Computed values

amorphous In-Ga-Zn oxide (In:Ga:Zn = 2:1:3), O atom (bonded to 3 In and 1 Zn; 3.86 Å from the defect) at interstitial H (charge -1; as H on metal; nearest metals Zn at 1.9 Å, In at 1.9 Å, Zn at 2.1 Å, Zn at 2.2 Å and In at 3.4 Å)
functional: DFT (r2SCAN)
remark: not checked against measurements; a learned potential made the glass; usually not the lowest form at this charge; includes a lasting rearrangement of the glass; without the cell's charged background, about 0.2 eV higher per unit of positive charge; with the core hole its sign may differ
initial-state ΔBE(O 1s) vs. the O mean in the defect-free film: -0.35 eV
change in the atom's initial-state O 1s binding energy on introducing the defect: 0.01 eV

gallium antimonide, antisite Ga on the Sb sublattice, spin state with total moment 1 μB for defect charge -1 and 0 μB for defect charge -2
functional: hybrid DFT (HSE06)
remark: depends on the cell's size; from an extrapolated curve; such barriers missed their lab check, and real ones can be far lower
Marcus activation energy for electron capture by the defect in charge state -1: 0.83 eV
classical barrier to hole trapping by the defect in charge state -2, from configuration-coordinate curves: 0.25 eV
hole capture barrier from Marcus theory (initial charge state -2): 0.12 eV

Nb at the coincidence interface of Mo(110) with two sheets of graphene, one solute atom in 1.12 nm², cells matched 16:22 at the surfaces, in-plane twist 6.2°, graphene strains -0.1% and -2.6%
functional: r²SCAN+rVV10
remark: not checked against measurements; an idealized interface, with no sites tried inside the graphene
segregation energy at the preferred site with respect to the substitutional position in bulk Mo (negative = exothermic): -0.59 eV

anatase-type TiO2 doped with 1 Ti-site Zn and 2 O-site F per 16 formula units, most stable ordering identified (P-4m2), optimized at zero stress, undistorted anatase axes labeled so that a ≤ b
functional: r²SCAN+rVV10
remark: this method missed its lab check
soft TO mode frequency for E ∥ a: 242 cm⁻¹
soft-mode frequency ω_s in the b direction: 242 cm⁻¹
soft-mode frequency along the c axis: 336 cm⁻¹
fractional soft-mode contribution to ε_ion along a: 0.45
soft-mode fraction of the ionic dielectric constant along b: 0.45
Δε_soft/ε_ion along c: 0.62